Calculated properties

Within r2SCAN, 1T-palladium disulfide (space group P-3m1, No. 164) is found to have a density of 4.77 g/cm³, an energy above competing phases of 109 meV/atom and a cohesive energy of 3.57 eV/atom. As measured, PdS2 (orthorhombic, Pbca) has a density of 4.71 g/cm³.
BeGa2GeN4 (space group P-42m, No. 111) was studied in r2SCAN, where its density equals 5.59 g/cm³, its energy above competing phases equals 33 meV/atom and its cohesive energy equals 4.74 eV/atom.
Within PBEsol, PaGeSb (space group P4/nmm, No. 129) is found to have a density of 9.86 g/cm³ and a states at Fermi level of 0.65 per eV per atom.
Nb2Se9 (space group P-1, No. 2) was studied in r2SCAN+rVV10, where its density equals 5.21 g/cm³, its energy above competing phases equals -6 meV/atom and its cohesive energy equals 4.03 eV/atom.
Within r2SCAN, CrOs3B8 (space group P63/mmc, No. 194) is found to have a density of 11.27 g/cm³, an energy above competing phases of -43 meV/atom, a cohesive energy of 6.73 eV/atom and a states at Fermi level of 0.16 per eV per atom.
Within r2SCAN+rVV10, Na2NiTe2 (space group Immm) (no spin) is found to have a density of 4.68 g/cm³ and a cohesive energy of 3.07 eV/atom.
Within r2SCAN+rVV10, LiMg4Cu4Ge4 (space group Pmm2, No. 25) is found to have a density of 5.24 g/cm³, an energy above competing phases of 52 meV/atom, a cohesive energy of 3.39 eV/atom and a states at Fermi level of 0.26 per eV per atom.
Within PBEsol, Sc2Nb4Zn (space group I4/mmm, No. 139) is found to have a density of 6.82 g/cm³, an energy above competing phases of 87 meV/atom and a states at Fermi level of 1.28 per eV per atom.
ScZrB2N (space group R3m, No. 160) was studied in r2SCAN, where its density equals 5.29 g/cm³, its energy above competing phases equals 103 meV/atom, its cohesive energy equals 6.78 eV/atom and its states at Fermi level equals 0.12 per eV per atom.
Within PBEsol, NbAlB4 (space group P6/mmm, No. 191) is found to have a density of 5.14 g/cm³, an energy above competing phases of 10 meV/atom and a states at Fermi level of 0.13 per eV per atom.
Within r2SCAN+rVV10, Cs2SnCl4 (space group I4/mmm, No. 139) is found to have a density of 3.37 g/cm³, an energy above competing phases of 32 meV/atom and a cohesive energy of 3.34 eV/atom.
InPSe2S2 (space group C2, No. 5) was studied in r2SCAN+rVV10, where its density equals 3.93 g/cm³, its energy above competing phases equals 26 meV/atom and its cohesive energy equals 3.37 eV/atom.